Sr5Pt2Au (space group I4/mcm) / r²SCAN / colour CIELAB (L*): 78 / colour CIELAB (a*): -2 / colour CIELAB (b*): 10 / colour CIELAB (C*): 10
monoclinic Ga₂Au₃Y (space group C2/m, No. 12) / r²SCAN / states at the Fermi level: 0.34 per eV per atom
monoclinic NbO₂ (space group P2₁/c, No. 14) / r²SCAN / elastic constant (C44): 102 GPa / elastic constant (C55): 110 GPa / elastic constant (C66): 89.6 GPa / elastic constant (C15): 8.1 GPa / elastic constant (C25): -44.8 GPa / elastic constant (C35): -9.7 GPa
monoclinic SrBaGeS₄ (space group P2₁/m, No. 11) / r²SCAN+rVV10 / elastic constant (C11): 66.1 GPa / elastic constant (C12): 18.7 GPa / elastic constant (C13): 29.3 GPa / elastic constant (C22): 70.2 GPa / elastic constant (C23): 18.0 GPa / elastic constant (C33): 80.6 GPa